Relaxed structures from a DFT study of Si(OEt)4 adsorbed on bare monoclinic HfO2(001)

They can include metastable forms and reference structures, such as a clean host or a free molecule. Learned potentials proposed many of the starting structures, and made any amorphous part.

A slab (C8H20Hf32O68Si), relaxed in r2SCAN+rVV10 with the first 24 atoms held:
129
Lattice="10.179 0 0 0 10.3684 0 0 0 34" pbc="T T F"
O 4.043 3.686 5
O 9.132 3.686 5
O 4.043 8.87 5
O 9.132 8.87 5
O 1.29 1.035 5.263
O 6.38 1.035 5.263
O 1.29 6.219 5.263
O 6.38 6.219 5.263
Hf 2.806 4.949 5.895
Hf 7.896 4.949 5.895
Hf 2.806 10.133 5.895
Hf 7.896 10.133 5.895
Hf 0.106 2.399 6.099
Hf 5.196 2.399 6.099
Hf 0.106 7.583 6.099
Hf 5.196 7.583 6.099
O 1.55 3.67 6.667
O 6.64 3.67 6.667
O 1.55 8.854 6.667
O 6.64 8.854 6.667
O 3.633 1.3 6.998
O 8.723 1.3 6.998
O 3.633 6.484 6.998
O 8.723 6.484 6.998
O 3.931 3.97 7.579
O 9.016 3.966 7.598
O 3.927 9.148 7.587
O 9.012 9.154 7.593
O 0.871 1.6 7.99
O 5.961 1.602 7.986
O 0.868 6.788 8.001
O 5.959 6.791 7.99
Hf 2.473 2.808 8.456
Hf 7.555 2.811 8.475
Hf 2.466 8.001 8.473
Hf 7.552 7.999 8.47
Hf 4.754 0.226 8.815
Hf 9.821 0.244 8.82
Hf 4.74 5.424 8.816
Hf 9.837 5.416 8.826
O 1.233 4.172 9.277
O 6.343 4.208 9.268
O 1.223 9.367 9.285
O 6.32 9.35 9.3
O 3.198 1.31 9.72
O 8.272 1.312 9.723
O 3.186 6.5 9.735
O 8.281 6.501 9.735
O 3.608 3.858 10.159
O 8.701 3.861 10.224
O 3.574 9.027 10.193
O 8.667 9.04 10.203
O 5.558 0.998 10.63
O 0.451 1 10.663
O 0.437 6.157 10.69
O 5.541 6.189 10.665
Hf 2.042 4.908 11.107
Hf 7.146 4.969 11.095
Hf 2.042 10.134 11.091
Hf 7.138 10.145 11.122
Hf 4.342 2.39 11.431
Hf 9.471 2.409 11.505
Hf 4.273 7.524 11.492
Hf 9.39 7.56 11.474
O 5.996 3.534 11.866
O 0.79 8.798 11.934
O 0.923 3.509 11.952
O 5.812 8.845 11.967
O 2.836 1.256 12.329
O 7.979 1.255 12.349
O 2.799 6.346 12.369
O 7.865 6.454 12.363
O 3.271 3.818 12.839
O 3.131 9.037 12.863
O 8.201 9.111 12.894
O 8.303 3.931 12.971
O 5.26 1.528 13.231
O 5.115 6.73 13.328
O 0.037 6.802 13.323
O 0.166 1.586 13.379
Hf 1.879 2.576 13.844
Hf 6.705 2.816 13.774
Hf 1.52 8.042 13.832
Hf 6.638 7.956 13.785
Hf 4.149 0.078 13.939
Hf 9.031 0.282 14.033
Hf 3.825 5.383 14.085
Hf 8.962 5.518 14.108
O 0.707 4.393 14.442
O 5.554 4.23 14.535
O 0.32 9.364 14.699
O 5.565 9.308 14.76
O 2.863 1.147 14.912
O 2.662 6.81 14.933
O 7.788 1.52 14.952
O 7.741 6.81 14.967
O 2.71 3.88 15.579
H 4.513 3.071 16.132
Si 0.872 4.297 16.083
O 9.333 4.886 16.135
O 0.664 2.701 16.424
H 6.636 4.933 16.505
C 3.668 3.527 16.637
H 0.259 0.131 16.769
H 0.759 7.113 16.849
H 8.92 2.18 16.945
H 4.001 4.481 17.062
H 2.855 1.664 17.33
H 7.304 3.515 17.331
O 1.404 5.194 17.336
C 8.596 5.251 17.33
H 8.498 6.337 17.334
H 3.204 7.187 17.286
C 9.924 2.142 17.372
C 7.235 4.604 17.354
C 0.126 0.712 17.684
C 3.181 2.616 17.737
C 1.193 6.56 17.69
C 2.501 7.183 18.117
H 1.058 0.66 18.246
H 9.2 4.942 18.185
H 9.515 0.248 18.279
H 9.944 2.749 18.285
H 2.386 3.06 18.334
H 6.718 4.894 18.273
H 4.04 2.443 18.392
H 2.332 8.215 18.434
H 0.473 6.595 18.514
H 2.928 6.63 18.955

A slab (C8H20Hf32O68Si), relaxed in r2SCAN+rVV10 with the first 24 atoms held:
129
Lattice="10.179 0 0 0 10.3684 0 0 0 34" pbc="T T F"
O 4.043 3.686 5
O 9.132 3.686 5
O 4.043 8.87 5
O 9.132 8.87 5
O 1.29 1.035 5.263
O 6.38 1.035 5.263
O 1.29 6.219 5.263
O 6.38 6.219 5.263
Hf 2.806 4.949 5.895
Hf 7.896 4.949 5.895
Hf 2.806 10.133 5.895
Hf 7.896 10.133 5.895
Hf 0.106 2.399 6.099
Hf 5.196 2.399 6.099
Hf 0.106 7.583 6.099
Hf 5.196 7.583 6.099
O 1.55 3.67 6.667
O 6.64 3.67 6.667
O 1.55 8.854 6.667
O 6.64 8.854 6.667
O 3.633 1.3 6.998
O 8.723 1.3 6.998
O 3.633 6.484 6.998
O 8.723 6.484 6.998
O 3.93 3.962 7.597
O 9.023 3.973 7.553
O 9.02 9.142 7.582
O 3.922 9.158 7.604
O 0.874 1.603 7.982
O 5.959 1.596 7.988
O 0.869 6.797 7.984
O 5.964 6.774 8.006
Hf 7.57 2.804 8.437
Hf 2.47 2.808 8.479
Hf 2.461 7.999 8.475
Hf 7.558 8 8.475
Hf 9.863 0.211 8.812
Hf 4.734 0.25 8.827
Hf 4.756 5.4 8.834
Hf 9.823 5.425 8.803
O 1.262 4.225 9.245
O 6.291 4.118 9.322
O 1.251 9.354 9.301
O 6.316 9.377 9.276
O 3.178 1.292 9.733
O 8.295 1.302 9.705
O 3.189 6.488 9.746
O 8.259 6.487 9.748
O 8.683 3.85 10.073
O 3.606 3.834 10.22
O 3.585 9.025 10.234
O 8.669 9.023 10.176
O 0.498 1.006 10.61
O 0.454 6.212 10.637
O 5.551 1.025 10.69
O 5.51 6.139 10.698
Hf 7.134 4.89 11.114
Hf 2.079 5.006 11.057
Hf 7.131 10.108 11.087
Hf 2.083 10.189 11.139
Hf 9.403 2.386 11.352
Hf 4.306 7.547 11.489
Hf 9.37 7.52 11.498
Hf 4.378 2.407 11.565
O 0.849 3.599 11.79
O 5.896 8.729 11.886
O 0.73 8.885 11.95
O 5.914 3.649 12.127
O 7.955 1.226 12.307
O 2.892 1.274 12.397
O 7.808 6.378 12.39
O 2.715 6.532 12.388
O 8.417 3.809 12.635
O 8.23 9.046 12.825
O 3.104 4.067 12.888
O 3.144 9.128 12.976
O 0.168 1.559 13.199
O 10.171 6.781 13.295
O 5.26 1.6 13.413
O 5.12 6.672 13.396
Hf 1.453 3 13.665
Hf 7.031 2.616 13.817
Hf 6.703 7.918 13.767
Hf 1.458 8.039 13.766
Hf 9.201 0.129 13.908
Hf 4.096 0.19 14.141
Hf 8.793 5.345 14.118
Hf 3.642 5.621 14.125
O 0.344 4.282 14.601
O 5.581 9.338 14.576
O 0.481 9.437 14.755
O 8.018 1.247 14.938
O 2.84 2.115 14.872
O 7.333 4.205 14.899
O 2.51 6.88 15.026
O 7.888 6.949 14.977
O 3.748 4.249 15.829
H 4.837 6.887 16.034
H 6.066 5.561 16.09
O 3.828 0.448 16.205
Si 3.725 2.399 16.208
O 5.377 2.395 16.199
H 2.985 8.948 16.398
C 5.237 6.043 16.615
H 6.511 0.784 16.82
H 0.401 1.801 17.05
H 7.869 2.868 17.027
C 4.17 5.043 16.988
C 3.042 9.887 16.966
H 1.62 3.958 17.14
H 2.023 10.272 17.061
C 6.09 1.692 17.251
H 3.279 5.534 17.386
H 5.643 6.504 17.518
O 2.994 2.474 17.656
H 4.558 4.353 17.736
C 7.166 2.587 17.809
C 1.791 3.209 17.92
H 5.381 1.411 18.033
C 0.605 2.281 18.011
H 6.742 3.497 18.24
H 4.686 9.257 18.202
H 9.897 2.85 18.289
C 3.662 9.616 18.317
H 7.701 2.05 18.596
H 0.772 1.505 18.76
H 3.081 8.852 18.839
H 3.668 0.152 18.927
H 1.944 3.735 18.867

A slab (C8H20Hf32O68Si), relaxed in r2SCAN+rVV10 with the first 24 atoms held:
129
Lattice="10.179 0 0 0 10.3684 0 0 0 34" pbc="T T F"
O 4.043 3.686 5
O 9.132 3.686 5
O 4.043 8.87 5
O 9.132 8.87 5
O 1.29 1.035 5.263
O 6.38 1.035 5.263
O 1.29 6.219 5.263
O 6.38 6.219 5.263
Hf 2.806 4.949 5.895
Hf 7.896 4.949 5.895
Hf 2.806 10.133 5.895
Hf 7.896 10.133 5.895
Hf 0.106 2.399 6.099
Hf 5.196 2.399 6.099
Hf 0.106 7.583 6.099
Hf 5.196 7.583 6.099
O 1.55 3.67 6.667
O 6.64 3.67 6.667
O 1.55 8.854 6.667
O 6.64 8.854 6.667
O 3.633 1.3 6.998
O 8.723 1.3 6.998
O 3.633 6.484 6.998
O 8.723 6.484 6.998
O 3.919 3.965 7.622
O 9.023 3.972 7.552
O 9.022 9.14 7.579
O 3.927 9.161 7.596
O 0.877 1.594 7.973
O 5.96 1.601 7.987
O 0.876 6.78 7.985
O 5.959 6.78 8.007
Hf 7.571 2.803 8.444
Hf 2.466 2.795 8.483
Hf 2.469 7.99 8.465
Hf 7.557 8.004 8.474
Hf 9.862 0.21 8.81
Hf 4.736 0.253 8.824
Hf 4.753 5.412 8.848
Hf 9.815 5.422 8.801
O 6.297 4.13 9.319
O 1.233 4.183 9.282
O 1.245 9.336 9.296
O 6.328 9.392 9.273
O 3.181 1.291 9.712
O 8.305 1.3 9.701
O 3.187 6.497 9.746
O 8.261 6.487 9.739
O 8.699 3.85 10.074
O 3.6 9.034 10.204
O 8.679 9.024 10.174
O 3.587 3.841 10.29
O 0.516 1.01 10.605
O 5.564 1.048 10.695
O 0.44 6.192 10.653
O 5.524 6.164 10.691
Hf 2.017 4.95 11.083
Hf 7.156 4.915 11.098
Hf 7.153 10.133 11.077
Hf 2.085 10.167 11.118
Hf 9.461 2.411 11.375
Hf 9.379 7.536 11.51
Hf 4.311 7.572 11.467
Hf 4.392 2.409 11.599
O 0.893 3.565 11.925
O 5.89 8.765 11.871
O 0.748 8.874 11.963
O 5.918 3.683 12.1
O 7.983 1.255 12.292
O 2.979 1.168 12.358
O 7.803 6.415 12.383
O 2.744 6.453 12.367
O 8.425 3.857 12.617
O 8.237 9.088 12.819
O 3.154 9.034 12.935
O 3.108 3.938 13.147
O 0.162 1.558 13.213
O 10.146 6.828 13.321
O 5.133 6.719 13.394
O 5.258 1.679 13.479
Hf 7.048 2.643 13.737
Hf 6.704 7.98 13.766
Hf 1.428 8.072 13.818
Hf 1.397 2.942 13.943
Hf 9.168 0.168 13.954
Hf 3.629 5.678 14.024
Hf 4.068 0.165 14.06
Hf 8.735 5.389 14.129
O 0.275 4.408 14.583
O 5.637 9.407 14.58
O 0.438 9.447 14.78
O 7.956 1.288 14.94
O 2.81 1.657 14.879
O 7.236 4.21 14.877
O 2.507 6.852 15.024
O 7.841 6.985 14.997
H 3.252 4.229 15.818
H 5.05 4.724 15.868
O 0.975 2.254 16.039
H 4.972 2.345 16.046
O 3.397 10.182 16.054
H 9.268 2.977 16.365
C 4.177 4.317 16.415
H 4.143 8.313 16.419
Si 2.386 1.278 16.488
C 4.527 2.902 16.88
C 10.14 2.709 16.96
C 3.866 9.192 17
H 0.718 4.717 17.121
H 5.862 9.974 17.117
H 3.932 4.982 17.242
O 3.398 2.238 17.394
O 1.563 0.432 17.641
H 9.871 1.86 17.59
H 3.016 8.933 17.632
H 5.285 2.963 17.665
C 0.452 3.885 17.776
C 5.043 9.713 17.79
H 4.768 0.223 18.376
H 1.325 3.618 18.374
H 9.84 4.22 18.451
H 5.396 8.939 18.475
C 1.666 0.524 19.05
H 0.979 8.874 19.347
H 2.698 0.332 19.37
H 1.415 1.539 19.384
H 9.875 10.086 19.357
C 0.723 9.886 19.668
H 0.774 9.931 20.757

A slab (C8H20Hf32O68Si), relaxed in r2SCAN+rVV10 with the first 24 atoms held:
129
Lattice="10.179 0 0 0 10.3684 0 0 0 34" pbc="T T F"
O 4.043 3.686 5
O 9.132 3.686 5
O 4.043 8.87 5
O 9.132 8.87 5
O 1.29 1.035 5.263
O 6.38 1.035 5.263
O 1.29 6.219 5.263
O 6.38 6.219 5.263
Hf 2.806 4.949 5.895
Hf 7.896 4.949 5.895
Hf 2.806 10.133 5.895
Hf 7.896 10.133 5.895
Hf 0.106 2.399 6.099
Hf 5.196 2.399 6.099
Hf 0.106 7.583 6.099
Hf 5.196 7.583 6.099
O 1.55 3.67 6.667
O 6.64 3.67 6.667
O 1.55 8.854 6.667
O 6.64 8.854 6.667
O 3.633 1.3 6.998
O 8.723 1.3 6.998
O 3.633 6.484 6.998
O 8.723 6.484 6.998
O 9.027 3.975 7.544
O 3.929 3.961 7.597
O 9.024 9.138 7.583
O 3.923 9.166 7.591
O 0.877 1.59 7.988
O 5.952 1.601 8.001
O 0.869 6.793 7.984
O 5.96 6.781 8.005
Hf 7.577 2.797 8.429
Hf 2.474 2.802 8.477
Hf 2.469 7.992 8.462
Hf 7.568 7.988 8.478
Hf 4.731 0.246 8.835
Hf 9.869 0.194 8.823
Hf 4.763 5.397 8.834
Hf 9.819 5.426 8.801
O 1.26 4.22 9.24
O 6.312 4.132 9.299
O 1.237 9.315 9.334
O 6.33 9.384 9.264
O 3.166 1.287 9.749
O 8.296 1.287 9.701
O 3.185 6.483 9.733
O 8.251 6.462 9.736
O 8.697 3.831 10.054
O 3.606 3.828 10.22
O 3.597 9.023 10.175
O 8.689 9.001 10.187
O 0.495 0.987 10.628
O 5.521 0.998 10.73
O 5.518 6.14 10.692
O 0.449 6.207 10.658
Hf 2.069 4.983 11.044
Hf 7.166 4.922 11.078
Hf 7.135 10.089 11.072
Hf 2.101 10.172 11.135
Hf 9.398 2.374 11.342
Hf 4.29 7.562 11.456
Hf 4.364 2.412 11.599
Hf 9.441 7.547 11.577
O 0.848 3.567 11.787
O 5.899 8.711 11.862
O 5.925 3.66 12.061
O 0.752 8.938 12.071
O 7.921 1.243 12.287
O 2.739 6.485 12.35
O 7.847 6.396 12.395
O 2.862 1.247 12.453
O 8.427 3.844 12.604
O 3.219 9.08 12.829
O 8.197 9.06 12.8
O 3.097 3.996 12.895
O 0.121 1.537 13.237
O 5.113 6.695 13.4
O 0.026 6.843 13.387
O 5.173 1.737 13.485
Hf 7.012 2.637 13.728
Hf 1.424 2.956 13.666
Hf 6.697 7.924 13.751
Hf 9.087 0.144 13.933
Hf 1.486 8.194 13.943
Hf 3.615 5.628 14.024
Hf 4.061 0.128 14.097
Hf 8.797 5.362 14.109
O 0.339 4.263 14.588
O 5.616 9.385 14.564
O 7.878 1.255 14.937
O 7.343 4.159 14.895
O 0.126 9.3 14.855
O 2.453 6.757 15.017
O 7.805 6.903 14.991
O 2.722 2.139 15.058
O 2.712 9.632 15.338
O 4.183 4.222 15.706
H 5.201 6.014 15.917
O 4.889 1.566 16.208
Si 3.695 2.673 16.2
H 6.04 4.633 16.549
C 5.06 5.105 16.522
C 2.365 9.782 16.712
H 6.245 0.215 16.85
H 1.277 9.73 16.791
H 0.543 1.994 16.893
H 2.669 0.405 17.058
H 7.258 2.482 17.07
H 1.641 4.23 17.075
C 5.688 1.038 17.296
H 2.652 7.731 17.25
H 4.109 8.716 17.399
C 3.026 8.708 17.547
O 3.046 2.794 17.673
H 3.469 5.861 17.756
C 6.618 2.083 17.858
C 0.63 2.499 17.856
C 1.782 3.477 17.859
C 4.478 5.466 17.86
H 9.875 3.036 18.032
H 5.004 0.651 18.056
H 6.063 2.894 18.335
H 5.105 6.25 18.291
H 4.461 4.618 18.542
H 7.254 1.624 18.619
H 0.757 1.746 18.635
H 2.815 8.869 18.608
H 1.855 3.998 18.816

The free adsorbate (C8H20O4Si), relaxed in r2SCAN+rVV10:
33
C8H20O4Si
Si 0.009 0.345 -0.327
C -0.657 -3.086 1.429
C -1.125 -1.686 1.105
O -0.394 -1.198 -0.018
H -0.794 -3.743 0.569
H -1.224 -3.491 2.269
H 0.401 -3.082 1.694
H -0.979 -1.02 1.96
H -2.193 -1.69 0.856
C 2.668 -1.618 -1.586
C 2.538 -0.304 -0.849
O 1.344 0.377 -1.242
H 3.602 -2.114 -1.315
H 1.836 -2.276 -1.336
H 2.666 -1.449 -2.663
H 2.545 -0.467 0.236
H 3.374 0.359 -1.086
C -3.254 0.173 -1.614
C -2.459 1.196 -0.832
O -1.084 1.163 -1.209
H -3.16 0.361 -2.684
H -2.886 -0.835 -1.413
H -4.31 0.221 -1.343
H -2.824 2.206 -1.037
H -2.566 1.025 0.248
C 1.855 2.807 1.207
C 0.394 2.43 1.341
O 0.196 1.03 1.144
H 2.213 2.61 0.196
H 1.992 3.869 1.42
H 2.461 2.233 1.909
H 0.029 2.66 2.345
H -0.215 2.995 0.626
